Computed values

With DFT (PBE), we obtain for WTeMoO9 in P3m1 (remark: doubtful: the cell and its end members may not have kept one structure) an energy of mixing from W2MoO9 and Te2MoO9 in the P-3m1 structure of -25.68 meV/atom. Calculations on the (10-10) facet of Fe2Mn in P-3m1 (13.6 Å film) with DFT (PBEsol) yield a work function of 4.16 eV. With DFT (r2SCAN), we obtain for AlSc2N3 in Immm a volume of 10.4 Å³/atom. Calculations on the (0 1 0) facet of ordered RuP0.5Sb0.5 in Pmn2_1 (12.9 Å film) with DFT (PBE) yield a surface energy of 1.34 J/m2. With DFT (PBEsol), we obtain for V_{Si}^{0} (site 6 of 7) in SnGe4Si7 in P1 (24-atom cell, from the pure elements) (remark: doubtful: it includes the strain energy of another functional's geometry) a defect formation energy of 1.66 eV. With EAM (force field), we obtain for NiPtFe2 in Pmmm (remark: without LO-TO splitting) a top optical phonon of 280 cm-1. Calculations on ordered In0.5Al0.5N in Pmn2_1 with DFT (PBE) yield a lattice constant a of 3.323 Å, a lattice constant b of 5.899 Å, a lattice constant c of 5.337 Å, a density of 5.391 g/cm³, a mean distance to the nearest neighbour of 1.962 Å and a mean distance from In to its 4 nearest neighbours of 2.161 Å. Calculations on a sheet of InGaSe2 in P3m1 (2 layers) with PBE+D3(BJ) yield an electron affinity of 4.61 eV.